First-principles data

Q: What does DFT-HSE06 give for the (001) facet of Al2La8Ge (C2/m, #12) (13.4 Å thick film)?
A: The work function is 2.71 eV.

Task: estimate the SOGGA result for the (010) facet of NiNb4 (Fmmm, #69) (4.3 Å thick film).
Answer: work function 4.30 eV

Task: estimate the DFT-r2SCAN result for the (11-20) facet of Y3C2 (R-3m, #166) (9.0 Å thick film).
Answer: work function 2.58 eV

Q: What does DFT (LDA) give for the (100) facet of PdCaBN (P4/nmm, #129) (13.1 Å thick film) (remark: doubtful)?
A: The work function is 3.63 eV.

Task: estimate the DFT-HSE06 result for the (100) facet of Ga2Ni5Sb (I4/mmm, #139) (7.5 Å thick film).
Answer: work function 4.55 eV

Q: What does DFT-r2SCAN give for the (100) facet of YTe2 (P4/nmm, #129) (6.6 Å thick film)?
A: The work function is 4.99 eV.

Task: estimate the DFT-r2SCAN result for the (001) surface of Hf2Zr2C3 (P-1) (11.2 Å film).
Answer: work function 3.11 eV

Task: estimate the HSE12+SOC result for the (110) facet of MoW2ZrN2 (P4mm, #99) (6.4 Å thick film).
Answer: work function 3.80 eV

Task: estimate the PBEsol+SOC result for a (010)-oriented slab of Zr2O (ca. 8 Å thick, outermost zirconium exchanged for titanium).
Answer: work function 3.54 eV

Q: What does HSE03 give for the (11-20) surface of Hf4C2SiGe (P-6m2) (8.1 Å film)?
A: The work function is 3.37 eV.

Task: estimate the HSEsol result for the (111) facet of L12 Ni3Pt (Pm-3m, #221) (4.2 Å thick film) (remark: doubtful).
Answer: work function 4.76 eV

Q: What does DFT-r2SCAN give for the (101) facet of SnInCu (P4_2/mmc, #131) (7.3 Å thick film)?
A: The work function is 4.23 eV.

Task: estimate the DFT-PBEsol result for the (010) facet of Ti4CN3 (P2/c, #13) (12.0 Å thick film).
Answer: work function 3.14 eV

Task: estimate the DFT-HSE06 result for the (10-10) facet of ZnNi3Ta2 (P6_3/mmc, #194) (12.6 Å thick film).
Answer: work function 4.34 eV

Task: estimate the vdW-DF-cx result for the (110) facet of Cr3W2V (P4/mmm, #123) (6.3 Å thick film).
Answer: work function 4.72 eV

Q: What does r2SCAN+SOC give for the (11-20) facet of AlZnSrBa (R3m, #160) (6.7 Å thick film)?
A: The work function is 2.84 eV.